First-principles data

[r²SCAN+D4] In2Al5As7 (Cm), neutral Al-site vacancy (site 5 of 5), 42-atom supercell, elemental reference states: formation enthalpy = 4.52 eV